Simulation summary

the gas-phase dissociative ionization e⁻ + WOCl4(PMe3) → WOCl3(PMe3)⁺ + Cl + 2 e⁻ by r2SCAN-D4//ωB97X-D3(BJ) (remark: not checked against measurements) => E_th (thermochemical, 0 K) 9.55 eV
production of GeH₃⁻ plus ZrCl₃ by dissociative attachment of a free electron to vapor-phase Zr(GeH₃)Cl₃ by r2SCAN-D4//ωB97X-D3(BJ) (remark: not checked against measurements) => E_th (thermochemical, 0 K) 0.70 eV
H⁻ production by DEA to gas-phase LaH₃ with LaH₂ as the neutral fragment by r2SCAN-D4//ωB97X-D3(BJ) (remark: not checked against measurements) => E_th (thermochemical, 0 K) 2.12 eV
reaction MoCl₃Br₂(g) + e⁻ → MoCl₂Br₂⁺(g) + Cl(g) + 2e⁻ by r2SCAN-D4//ωB97X-D3(BJ) (remark: not checked against measurements) => E_th (thermochemical, 0 K) 10.45 eV